{"compound": "Pt3Se8Ta", "space_group": "P-3m1", "system": "phosphorus substituting for selenium (P_Se) (site 2 of 4), sublattice concentration 1/24", "method": "HSE06+D3(BJ)", "remark": "doubtful: it includes the strain energy of another functional's geometry", "substitution energy [eV]": 0.58}
{"compound": "N5NbTa2V2", "space_group": "P3m1", "system": "tungsten substituting for vanadium (W_V) (site 1 of 2), sublattice concentration 1/8", "method": "MACE-MPA-0 (machine-learned potential)", "substitution energy [eV]": 1.04}
{"compound": "Au2CrPd3", "space_group": "P2/m", "system": "cobalt substituting for palladium (Co_Pd) (next to 6 Au, 2 Cr and 4 Pd), sublattice concentration 1/12", "method": "LDA", "remark": "doubtful: it includes the strain energy of another functional's geometry", "substitution energy [eV]": 0.99}
{"compound": "RuB2", "space_group": "Pmmn", "system": "S substituting for B, 1 in 16", "method": "PBEsol", "substitution energy [eV]": 2.79}
{"compound": "D024 TiPt3", "space_group": "P63/mmc", "system": "Lu substituting for Ti (site 2 of 2), 1 in 8", "method": "PBEsol", "substitution energy [eV]": -0.68}
{"compound": "AlC2Hf4Se", "space_group": "P-6m2", "system": "bromine substituting for selenium (Br_Se), sublattice concentration 1/4", "method": "OFR2", "remark": "doubtful: it includes the strain energy of another functional's geometry", "substitution energy [eV]": 1.29}
{"compound": "In2S3 (indium sulphide)", "space_group": "R-3c", "system": "gold substituting for indium (Au_In), sublattice concentration 1/12", "method": "LDA", "remark": "doubtful: it includes the strain energy of another functional's geometry", "substitution energy [eV]": 2.37}
{"compound": "MgBi4O8", "space_group": "P1", "system": "Sn substituting for Bi (site 3 of 4), 1 in 8", "method": "r2SCAN", "substitution energy [eV]": -1.84}
{"compound": "MoW2", "space_group": "C2/m", "system": "tantalum substituting for tungsten (Ta_W) (next to 6 Mo and 2 W), sublattice concentration 1/16", "method": "r2SCAN-L", "remark": "doubtful: it includes the strain energy of another functional's geometry", "substitution energy [eV]": -0.54}
{"compound": "Ba4P2S", "space_group": "I4_1/amd", "system": "selenium substituting for phosphorus (Se_P), sublattice concentration 1/8", "method": "PBEsol", "substitution energy [eV]": -1.47}
{"compound": "Ag2In", "space_group": "P-62m", "system": "aluminum substituting for indium (Al_In) (site 1 of 2), sublattice concentration 1/9", "method": "r2SCAN", "substitution energy [eV]": -0.03}
{"compound": "Mg2CdZn2O5", "space_group": "Imm2", "system": "Hg substituting for Zn (site 1 of 2), 1 in 10", "method": "LDA", "remark": "doubtful: it includes the strain energy of another functional's geometry", "substitution energy [eV]": 2.36}